Simulation summary

compound; space group; case; method; remark; result
ZrVSb; -; film, in (100) orientation,, ~8 Å thick, indexed on the ordered crystal's axes; GGA-PBEsol; -; density of states within about 0.2 eV of the Fermi level 0.770 states/eV per atom
Zr3S; I-4, No. 82; (100) face, d_slab = 10.7 Å; HSE; -; density of states within about 0.2 eV of the Fermi level 0.715 states/eV per atom
Zr3RuFe2; P4/mmm, No. 123; neutral Ru vacancy defect (Vac(Ru)), cell size N_atoms = 24; BEEF-vdW; -; "density of states within about 0.4 eV of the Fermi level 0.641 states/eV per atom; spin polarisation near the Fermi level 16.72 %; net spin moment of the cell 2.031 μB; largest spin moment on one atom 0.598 μB"
Mn5Fe3; Cmmm; Zn substituting for Fe (next to 4 Fe and 8 Mn), 1 in 12; GGA-PBEsol; doubtful; substitution energy 0.31 eV
Ga4AlIn3As6Sb2; Cm, No. 8; -; r²SCAN; -; "density 5.286 g/cm³; mean distance to the nearest neighbour 2.533 Å; lattice constant a 14.59 Å; lattice constant b 8.415 Å; lattice constant c 8.394 Å; β of the conventional cell 125.0 °"
SrTa4O11; P6322; Sc substituting for Ta (site 1 of 2), 1 in 8; optPBE-vdW; -; "net spin moment of the cell 2.002 μB; largest spin moment on one atom 0.121 μB"
LaIrSn3; -; film, in (100) orientation,, ~10 Å thick, indexed on the ordered crystal's axes; HSE; -; work function 4.20 eV
MgSc2MnO6; R-3; (11-20) surface, 7.9 Å film; HSEsol; -; largest spin moment on one atom 2.733 μB
GaAl2BP4; Amm2; Pb substituting for Al, 1 in 8; r²SCAN; -; "lattice constant a 3.714 Å; lattice constant b 7.425 Å; lattice constant c 10.78 Å; mean distance from the doped site to its 4 nearest neighbours 2.615 Å; change in volume per atom 2.181 %"
Pb2Cl5F; I4mm, No. 107; -; r²SCAN; doubtful: the cell and its end members may not have kept one structure; energy of mixing from PbF3 and PbCl3 in the Fm-3m structure -11.07 meV/atom
D024 TiPt3; P63/mmc; Zn substituting for Pt (site 2 of 2), 1 in 24; GGA-PBEsol; -; density of states within about 0.4 eV of the Fermi level 0.598 states/eV per atom
ZrGeO4; P21/c; (010) surface, 7.0 Å film; r²SCAN; -; surface energy 1.25 J/m2